DFT results

## O on N's site with added H near the interface of Al2O3 on GaN(0001), depth 0.9 Å in the GaN, Ga-polar (0001) face against Al2O3, interface 1
HSE06 results
remark: one site in one model; shallow levels aren't counted
stable charge state at the VBM of GaN: 2 e
stable defect charge state at EF = EC of GaN: 0.00 e